Simulation summary

Task: estimate the PET-MAD-S 1.6 (machine-learned potential) result for Ag₂CdGeTe₄ (I4̄).
Answer: cell volume per atom 32.3 Å^3/atom

Task: estimate the PBEsol result for TaNbV2Al2 (Imm2).
Answer: cell volume per atom 15.2 Å^3/atom

Task: estimate the MS2 result for NbZrMo4 (F-43m).
Answer: cell volume per atom 17.5 Å^3/atom

Task: estimate the MACE-MPA-0 (machine-learned potential) result for Ag2Al2S3O (Pc).
Answer: cell volume per atom 20.9 Å^3/atom